When Ga2Tl3NaI6 (space group C2/m, no. 12) is calculated with r2SCAN+rVV10, the average partial charge on sodium by Bader partitioning is 0.87 e, the average partial charge on thallium by Bader partitioning is 0.58 e, the average partial charge on gallium by Bader partitioning is 0.56 e and the average partial charge on iodine by Bader partitioning is -0.62 e.
When ScPdPt2 (space group P4/mmm) is calculated with DFT-r2SCAN, the CIE 1976 lightness is 83, the redness (a*) is -3, the b* (CIELAB color) is 0.00 and the chroma in the CIE L*a*b* colour space is 3.
We ran DFT-r2SCAN on VNp2Na3Se6 (space group C2/m, no. 12) and found that its neptunium 6d density of states at the Fermi energy per eV per neptunium atom is 0.035, its neptunium 5f density of states at the Fermi energy per eV per neptunium atom is 0.65, its vanadium 3d density of states at the Fermi energy per eV per vanadium atom is 0.35 and its selenium 4p density of states at the Fermi energy per eV per selenium atom is 0.063.
When CuBaAs2O7 (space group P2_1/c, no. 14) is calculated with DFT-r2SCAN, the rigidity modulus is 29.2 GPa, the elastic modulus (E) is 74.5 GPa, the Poisson coefficient is 0.28, the ρ is 4.79 g/cc, the modulus of hydrostatic compression is 50.8 GPa and the universal anisotropy index A^U is 1.5.
When the 193Ir Mössbauer resonance in IrMgBi2O6 (space group P2_1/c, no. 14) is calculated with DFT-r2SCAN, the Ir Mössbauer shift δ (w.r.t. Ir metal) is -1.09 mm/s.
We ran r2SCAN with spin–orbit coupling on PaLaN2Se (space group I4mm, no. 107) and found that its spin splitting of the valence band is 0.00 meV, its linear-in-k valence-band spin-splitting parameter is 0.09 eV Å, its conduction-band spin splitting is 96 meV and its spin-splitting strength α in the conduction band is 0.40 eV Å.
We ran r2SCAN shifted to the HSE06 gap on FeNaN (space group P2_1/c, no. 14) and found that its refractive index at 589 nm normal to the bc plane is 2.39, its refractive index along the b axis at 589 nm is 3.18 and its refractive index at 589 nm for light polarized along c is 3.49.
When Os2CuF12 (space group P-1, no. 2) is calculated with r2SCAN+U+rVV10, the V/N is 12.6 Å³/atom.